Compound	Space group	Theory	Volume [Å³/atom]
CuZnSb	F-43m	r²SCAN	18.5